α-quartz SiO2 (P3221), C on O's site, net spin 1 μB at charge +1 and 2 μB at charge 0, in a metastable form at charge 0
functional: DD-r²SCAN
remark: one charge is never the lowest (negative U); one vibration describes it poorly; the carrier changes its orbital on the way; such barriers missed their lab check, and real ones can be far lower
Marcus activation energy for electron capture by the defect in charge state +1: 0.12 eV

wurtzite ZnO (P63mc), vacancy of Zn, net spin 3 μB at charge +1 and 2 μB at charge 0
functional: HSE06
remark: other motions may carry the capture; the carrier moves to other atoms on the way, and a lower barrier may exist; such barriers missed their lab check, and real ones can be far lower
Marcus activation energy for electron capture by the defect in charge state +1: 1.08 eV

4H-carborundum, interstitial molybdenum atom (Moᵢ), M_tot = 2 μ_B at q = +2, M_tot = 1 μ_B at q = +1
functional: HISS
remark: the spin is unsure; the carrier changes its orbital on the way; such barriers missed their lab check, and real ones can be far lower
Marcus-theory energy barrier to hole capture, initial charge +1: 0.54 eV

beta-gallia (#12), interstitial carbon atom (Cᵢ), M_tot = 0 μ_B at q = +2, M_tot = 1 μ_B at q = +1
functional: DD-r²SCAN
remark: one charge is never the lowest (negative U); the host also self-traps holes; from an extrapolated curve; such barriers missed their lab check, and real ones can be far lower
Marcus-theory energy barrier to hole capture, initial charge +1: 1.35 eV

aluminium nitride, vacancy on the aluminum sublattice paired with yttrium incorporated on the aluminum sublattice (V(Al)–Y(Al)), net magnetization 2 μB (q = -1), 1 μB (q = -2), metastable geometry for q = -2
functional: r2SCAN
remark: such barriers missed their lab check, and real ones can be far lower
Marcus-theory energy barrier to hole capture, initial charge -2: 0.98 eV

monoclinic hafnium dioxide, sulfur incorporated on the oxygen sublattice (S(O)), O site with 3 Hf ligands, mean bond length 2.08 Å, net spin moment 0 μB when the charge is +8 and 1 μB when it is +7
functional: DD-r²SCAN
remark: it has rearranged away from the named sites; the same atoms are lower as another defect; one charge is never the lowest (negative U); an unsure charge correction; the carrier changes its orbital on the way; one vibration describes it poorly; such barriers missed their lab check, and real ones can be far lower
Marcus activation energy for electron capture by the defect in charge state +8: 0.27 eV

elemental silicon, substitutional tin paired with substitutional platinum (Sn(Si)–Pt(Si)), M_tot = 1 μ_B at q = +1, M_tot = 0 μ_B at q = 0
functional: DD-r²SCAN
remark: the spin is unsure; such barriers missed their lab check, and real ones can be far lower
Marcus-theory energy barrier to hole capture, initial charge 0: 0.08 eV

cubic indium sesquioxide, copper incorporated on the indium sublattice (Cu(In)), In site with 6 O ligands, mean bond length 2.18 Å, net spin moment 2 μB when the charge is 0 and 1 μB when it is -1, metastable geometry at charge -1
functional: HSE06
remark: the host also self-traps holes; such barriers missed their lab check, and real ones can be far lower
Marcus-theory energy barrier to hole capture, initial charge -1: 0.17 eV

germanium, substitutional nickel (Ni(Ge)), M_tot = 1 μ_B at q = -1, M_tot = 2 μ_B at q = -2
functional: r2SCAN
remark: the spin is unsure; other motions may carry the capture; such barriers missed their lab check, and real ones can be far lower
Marcus-theory energy barrier to hole capture, initial charge -2: 0.64 eV

zinc-blende Si₀.₅Ge₀.₅ (#216), interstitial manganese atom (Mnᵢ), atomically ordered alloy, net magnetization 5 μB/cell (q = +2), 4 μB/cell (q = +1)
functional: HISS
remark: the carrier changes its orbital on the way; such barriers missed their lab check, and real ones can be far lower
Marcus activation energy for electron capture by the defect in charge state +2: 1.14 eV
classical thermal barrier for hole capture from the 1D configuration-coordinate model, starting charge state +1: 0.41 eV
Marcus-theory energy barrier to hole capture, initial charge +1: 0.52 eV

monoclinic ZrO2 (P21/c), S on O's site, on the O site with 3 Zr neighbours at a mean 2.09 Å, net spin 0 μB at charge +6 and 1 μB at charge +5, in a metastable form at charge +5
functional: r2SCAN
remark: it has rearranged away from the named sites; one charge is never the lowest (negative U); an unsure charge correction; the host also self-traps holes; from an extrapolated curve; such barriers missed their lab check, and real ones can be far lower
Marcus-theory energy barrier to hole capture, initial charge +5: 2.07 eV

wurtzite GaN (P63mc), interstitial Ru, net spin 0 μB at charge +2 and 1 μB at charge +1
functional: HISS
remark: one charge is never the lowest (negative U); such barriers missed their lab check, and real ones can be far lower
Marcus activation energy for electron capture by the defect in charge state +2: 0.00 eV
classical thermal barrier for hole capture from the 1D configuration-coordinate model, starting charge state +1: 1.12 eV
Marcus-theory energy barrier to hole capture, initial charge +1: 1.02 eV